First-principles data

| compound | space group | theory | remark | net spin moment [μB/atom] |
|---|---|---|---|---|
| C14H8N2Se | P2_1 | r²SCAN+D4 | - | 0.0 |
| VCrSn | P4/nmm | r²SCAN | - | 0.0 |
| NaCaMgAlSi4O12 | C2 | r²SCAN | - | 0.0 |
| Ta5C3 | P2/m | r²SCAN | - | 0.0 |
| NbNi3Se5 | Pnma | r²SCAN+rVV10 | - | 0.0 |
| La2Mg3N4 | P-3m1 | r²SCAN | - | 0.0 |
| Cu2WO6 | P42/mnm | r²SCAN+U | - | 0.0 |
| Ac2W2O7 | I4_1/a | r²SCAN+U | - | 0.4 |
| LiVTe2 | C2/m | r²SCAN | - | 0.5 |
| MnGaSi | Fdd2 | r²SCAN | - | 0.0 |
| SrTi3Ag5 | P2_1/m | r²SCAN | - | 0.0 |
| CaCo3Cu5 | P3m1 | r²SCAN | the magnetic order is undecided | 0.6 |
| ZnMnO2 | Pca2_1 | r²SCAN+U | - | 0.0 |
| Y3B | Pmma | r²SCAN | the magnetic order is undecided | 0.4 |
| Ga2Sn2O5 | Pnma | r²SCAN+rVV10 | - | 0.0 |
| Ni2ZrO4 | P1 | r²SCAN+U | - | 0.1 |
| ScHf2Ni9 | R-3m | PBEsol | - | 0.0 |
| Mn3NiN antiperovskite | - | r²SCAN | - | 0.0 |
| CrHf3N5 | Cmc21 | r²SCAN | - | 0.0 |
| Ru2VO5 | Pmn2_1 | r²SCAN+U | the magnetic order is undecided | 0.2 |
| Co2Rh | I4/mmm | r²SCAN | - | 1.7 |
| SrC2 | I4/mcm | r²SCAN | - | 0.0 |
| Tc3Sn | Pmmn | r²SCAN | the magnetic order is undecided | 0.0 |
| BiSeO2 | Cm | r²SCAN+rVV10 | - | 0.0 |